Within r2SCAN+rVV10, a Cl atom (in Cl5Ga2; bonded to Ga; accepting an H bond from O; Cl-Ga 2.18 Å; one of 2 alike) of the adsorbed product of the step O-H* + Ga2Cl6 → O-Ga2Cl5* + HCl on hydroxylated α-Al2O3(0001), with 15.3 bridging OH per nm² (coverage 0.73 per nm²) (remark: the product may have lower forms) is found to have a H-to-acceptor distance in the hydrogen bond received from oxygen of 2.18 Å and a Δz above the uppermost heavy atom of the adsorbate-free surface of 2.8 Å.